Calculated properties

Q: What does RPA+ on r2SCAN's orbitals give for interstitial Fe (Fe_i) diffusion in α-quartz silica (q = +2, unpaired electrons: 4) (remark: this method missed its lab check)?
A: The migration barrier (along [0 0 1]) is 0.11 eV.

Q: What does r2SCAN give for the (112) face of tetragonal indium aluminum phosphide InAlP2 (P-4m2, No. 115) (P-terminated, with InAl beneath)?
A: The empty surface states below conduction bottom is 0.36 eV and the tensile surface stress averaged over directions is 0.5 N/m.

Q: What does r2SCAN give for the (101) face of tetragonal Ba2Nd2Cu2Ti2O11 (P4/mmm, No. 123) (terminated by a half-occupied layer of Nd, with CuO2 beneath, from the bulk band edges) (remark: 4f levels left out)?
A: The electron affinity is 3.79 eV.

Q: What does r2SCAN with HSE06 band edges give for Li on Ca's site in CaV2O6 (C2/m) (remark: further charges may be stable)?
A: The emission width at 300 K (electron capture at charge 0) is 0.64 eV.

Task: estimate the DD-RSH-CAM result for Li_Zn in tetragonal magnesium cadmium zinc sulfide Mg2CdZnS4 (I-42m, No. 121).
Answer: transition level above valence band (+1/-1) 1.26 eV and transition level below conduction band (+1/-1) 3.04 eV

Task: estimate the r2SCAN result for the (110) surface of Rb3AuPb4 (Pmmn) (ending in half a plane of Rb over Rb and Pb).
Answer: surface energy 0.20 J/m²

Task: estimate the r2SCAN result for the (100) face of tetragonal LaCr2Si2C (P4/mmm, No. 123) (CrSi2-terminated, with LaCrC beneath and, on the other side, LaCrC-terminated, with CrSi2 beneath).
Answer: mean surface energy 1.62 J/m² and mean tensile surface stress averaged over directions 2.1 N/m

Q: What does r2SCAN with HSE06 band edges give for H_i in orthorhombic calcium gallium arsenide Ca5Ga2As6 (Pbam, No. 55) (in the growth environment that most promotes this defect) (remark: further charges may be stable)?
A: The formation energy with Fermi level at valence band top (charge +1) is 1.21 eV and the formation energy with Fermi level at valence band top (charge -1) is 1.67 eV.

Task: estimate the r2SCAN with HSE06 band edges result for H_i in tetragonal intermetallic Ta2FePtSn2 (I-42d, No. 122) (in the growth environment that most promotes this defect).
Answer: formation energy with Fermi level in mid gap 1.09 eV

Task: estimate the r2SCAN+U+rVV10 result for monoclinic calcium iron chloride CaFe2Cl6 (C2/m, No. 12).
Answer: formation energy -1.69 eV per atom

Q: What does HSE06 give for Ca3Sb2Te2S4 (R-3m)?
A: The calculated layer band gap is 1.96 eV.

Task: estimate the r2SCAN result for the (01-12) surface of Li2(BH4)(NH2) (R-3) (ending in H (out of HN) over half a plane of H, H, N (out of HN) and LiH4, from the bulk band edges).
Answer: electron affinity 1.37 eV

Q: What does r2SCAN give for the (10-11) face of hexagonal lanthanum rhodium boride LaRh3B2 (P6/mmm, No. 191) (terminated by a half-occupied layer of Rh, with B beneath)?
A: The tensile surface stress averaged over directions is -0.2 N/m.

Task: estimate the HSE06 result for a random substitutional alloy of Cu0.25Ag0.75AlSe2 (I-42d, No. 122).
Answer: calculated band gap 2.21 eV

Task: estimate the r2SCAN with HSE06 band edges result for F on O's site in K4Er3ScO8 (R-3m) (site 18h at 0.16 0.84 0.56, in the growth that favours it most) (remark: further charges may be stable).
Answer: formation energy with Fermi level in mid gap -0.12 eV

Task: estimate the HSE06 result for the N_i–F_O complex in baddeleyite-type hafnia (remark: F_O–N_i can rearrange into a lower defect).
Answer: metastable transition level above valence band (+2/+1) 2.22 eV, metastable transition level below conduction band (+2/+1) 3.47 eV, metastable transition level above valence band (+1/0) 2.22 eV, metastable transition level below conduction band (+1/0) 3.47 eV, metastable transition level above valence band (0/-1) 3.98 eV and metastable transition level below conduction band (0/-1) 1.71 eV

Task: estimate the r2SCAN with HSE06 band edges result for Pb on Bi's site in NdBi2O4I (P4/mmm) (in the growth that favours it most).
Answer: formation energy with Fermi level in mid gap 0.40 eV

Task: estimate the r2SCAN result for Al at infinite dilution in half-Heusler MnAuSb (remark: it replaces Sb).
Answer: heat of solution at saturation 0.00 eV and change of volume -8.3 Å³ per solute atom

Task: estimate the r2SCAN with HSE06 band edges result for N_O in cubic titanium orthosilicate (TiSiO4) (F-43m, No. 216).
Answer: emission width at 300 K (hole capture at charge -1) 0.77 eV

Q: What does r2SCAN give for the (0001) face of C14 MgCo2 (terminated by a half-occupied layer of Co, with Mg beneath)?
A: The outer atoms move out from slab middle (Co) is -0.17 Å.

Task: estimate the r2SCAN with HSE06 band edges result for Zr_Sc in monoclinic yttrium scandium oxide YSc3O6 (P2_1/m, No. 11) (Wyck. 2e, frac. coords 0.68 0.25 0.01, defect's lowest-energy growth limit).
Answer: formation energy with Fermi level in mid gap -1.96 eV

Q: What does r2SCAN give for the O_i–O_i complex in monoclinic HZO (HfZrO4) (Pc, No. 7) (chemically ordered alloy)?
A: The transition level above valence band (+2/0) is 0.23 eV.

Q: What does r2SCAN with HSE06 band edges give for Bi_i in rhombohedral bismuth indium oxide Bi3InO6 (R-3, No. 148) (remark: further charges may be stable)?
A: The transition level above valence band (+5/+3) is 0.96 eV, the transition level below conduction band (+5/+3) is 2.42 eV, the transition level above valence band (+3/+1) is 1.84 eV and the transition level below conduction band (+3/+1) is 1.55 eV.

Q: What does r2SCAN give for the (001) face of orthorhombic zirconium tantalum carbide ZrTa2C3 (Immm, No. 71) (terminated by a half-occupied layer of ZrC, with TaC beneath)?
A: The tensile surface stress averaged over directions is 2.6 N/m.

Task: estimate the r2SCAN with HSE06 band edges result for interstitial Li in WO3 (P21/c).
Answer: transition level below conduction band (+1/0) 0.02 eV

Q: What does PBE0 give for Sb on Ge's site next to interstitial H in rutile GeO2 (P42/mnm)?
A: The binding energy (positive if they attract) (Sb_Ge(+1) + H_i(+1) → Sb_Ge–H_i(+2)) is -0.51 eV.

Q: What does r2SCAN with HSE06 band edges give for Se_C in cubic diamond (carbon) (in the growth environment that most promotes this defect)?
A: The formation energy with Fermi level in mid gap is 13.30 eV.

Q: What does r2SCAN with HSE06 band edges give for F_Te in orthorhombic CoGeTe (Pbca, No. 61)?
A: The zero phonon line (electron capture at charge +1) is 0.58 eV, the relaxation energy (electron capture at charge +1) is 0.08 eV, the emission peak if radiative (electron capture at charge +1) is 0.50 eV and the emission width at 300 K (electron capture at charge +1) is 0.15 eV.

Task: estimate the r2SCAN result for a neutral Se vacancy in Ag2Cr2TiSe6 (P-31m) (Se-rich).
Answer: unrelaxed formation energy 2.78 eV

Task: estimate the r2SCAN result for the (10-1) face of monoclinic lanthanum silver indium fluoride LaAg2InF8 (P2/m, No. 10) (terminated by 2 F, with 2 F and LaAg2In beneath).
Answer: filled surface states above valence top 0.57 eV and tensile surface stress averaged over directions 1.0 N/m

Task: estimate the HSE06 result for the N_i–N_i complex in 4H-silicon carbide (remark: the host may rearrange around N_i–N_i(+2)).
Answer: transition level above valence band (+2/0) 1.64 eV and transition level below conduction band (+2/0) 1.50 eV

Task: estimate the r2SCAN+rVV10 result for the (100) surface of Zn2SnSe4 (I-42m) (ending in 2 Se over Zn2Sn, from the bulk band edges).
Answer: electron affinity 4.91 eV